Computed values

| Formula | Space group | Case | Method | Remark | Result |
|---|---|---|---|---|---|
| (101)-oriented alpha-cristobalite SiO₂ with 4.9 Q3 Si-OH surface sites per nm² | - | band of the bend of OH bonded to Ge (the lower in wavenumber of 2 such; one mode per cell) at the reacting site after the step Ge-O-H* + Hf(NMe2)4 → Ge-O-Hf(NMe2)3* + HNMe2 (earlier: GeCl4 binds at O-H and loses Cl as HCl, then H2O replaces the grafted group's Cl with OH, releasing HCl (three times)), supercell cross-section 1.6 nm² | PBEsol | not checked against measurements; the product may have lower forms; rough, from few k-points | in-plane infrared intensity I_x + I_y per cell 88 km/mol |
| 4H-SiC(112̄0) with 14.9 H per nm² adsorbed onto the initially bare surface | - | removal of one surface atom as CH4(g), 1.07 nm^2 surface supercell | HSE06//r2SCAN+rVV10 | not checked against measurements; an upper bound | energy required for removal at the least strongly held site found, any ligands being taken from the surface 4.80 eV |
| amorphous Ga-Zn-O with Ga:Zn = 1:1 | - | Ga atom (bonded to 3 O and 2 H; to 4 O without the defect; 1.70 Å from the defect) at an O vacancy holding two H (charge 0; as two H on metals; the missing O was bonded to 2 Ga and 1 Zn; nearest metals Ga at 1.7 Å, Ga at 2.0 Å, Zn at 2.4 Å, Zn at 3.0 Å and Zn at 3.3 Å) | HSE06 on r2SCAN geometries | such values missed their lab check; a learned potential made the glass | ⁷¹Ga quadrupole coupling constant (C_Q) 16.0 MHz |
| OsAl | Pm-3m | free-standing 2.97 nm thick (110) film, 14 atomic layers, 300 K, current along [001] | r2SCAN | not checked against measurements | ballistic Landauer conductance per unit width at μ − E_F = -0.2 eV 45.4 G₀/nm; ballistic Landauer conductance per unit width at μ − E_F = -0.1 eV 44.4 G₀/nm; ballistic Landauer conductance per unit width at μ − E_F = +0.1 eV 43.7 G₀/nm; ballistic Landauer conductance per unit width at μ − E_F = +0.2 eV 40.0 G₀/nm |
| clean (100) facet of MgO | - | ordered monolayer of the amine C4H11N (R-NH2 → RNH2*, R = butyl) | BEEF-vdW on rev-vdW-DF2 geometries | this kind of calculation missed its lab check | packing density with the lowest energy per molecule among 3.25, 3.79 and 4.55 4.55 molecules/nm² |
| tetragonal rutile tin dioxide | - | C at the O position, q = -1, spin S = 1/2 | PBEsol | - | shortest C–Sn interatomic distance 2.07 Å; spring constant for stretching between carbon and the closest tin atom 14.4 eV/Å²; carbon–tin separation for the 2nd to 3rd closest neighbouring tin atoms 2.08 Å; C–Sn stretching force constant for the 2nd to 3rd nearest Sn atoms 13.1 eV/Å²; shortest C–O interatomic distance 2.73 Å; spring constant for stretching between carbon and the closest oxygen atom 3.7 eV/Å² |
| ferroelectric Pca2_1 Hf₀.₅Zr₀.₅O₂(001) film sandwiched between O-terminated RuO₂(100) electrodes under short-circuit conditions | - | 8 cation planes thick, ordered alloy, rutile RuO2 strained to fit the film, abrupt single-domain model, polarization counted from cubic fluorite, with 1/2 O added and 1/2 H added for each outermost cation at its top interface, polarized away from the top interface | LDA on r2SCAN+rVV10 geometries | not checked against measurements; an energy is sensitive to spin; the film became distorted at an interface; the reference film became distorted at an interface; includes any change in the interface's reconstruction | reaction energy for hydroxylating the stoichiometric interface from O₂ and H₂ at 0 K, uncorrected -1.35 eV per OH added |
| aluminum nitride (AlN) | - | Cr at the Al position, charge -2, spin 5/2, about C3v symmetry, nucleus: Al with 4 N at 1.82 to 1.91 Å, 3.16 Å from the atom with the most spin, mean of 3 alike | PBEsol on HSE06 geometries | the isotropic part lacks core polarization | ²⁷Al Fermi contact coupling A_iso 3.97 MHz; ²⁷Al anisotropic hyperfine constant b (A∥ = a + 2b) 0.48 MHz |
| In atom inserted into amorphous Ni₅₅W₄₅ | - | optimized from starting points in the largest free-volume pockets, avg. over sites | r2SCAN | not checked against measurements; a learned potential made the glass; other atoms move most in some hops; some hops end in hardly any well | insertion energy at the transition state of the easiest hop, with respect to bulk In 2.92 eV |
| layered hexagonal (held flat) GaN with Dy on 4.17% of the cation sites | - | stress-free, one quasi-random Ga46Dy2N48 cell | PBEsol | not checked against measurements | energy relative to the wurtzite phase 433.0 meV per formula unit |
| Sn diffusion along the (10-12)[1-210] symmetric tilt grain boundary in hcp Ru | - | - | RPBE | the same calculation in r2SCAN missed its lab check | energy of substitutional Sn above the most favourable Sn configuration there 0.00 eV; energy difference between the substitutional Sn–vacancy pair on Ru sites and the most stable state of Sn there 0.88 eV |
| Mo(PhMe)2 adsorbed on Mo(110) precovered with 9.1 CO per nm² | - | cell cross-section 1.75 nm^2 | r2SCAN+rVV10//rev-vdW-DF2 | the same calculation in rev-vdW-DF2 missed its lab check on clean surfaces | ΔE_ads (negative for stable adsorption) -2.26 eV; E_ads − E_ads(clean surface), positive if weaker 0.08 eV |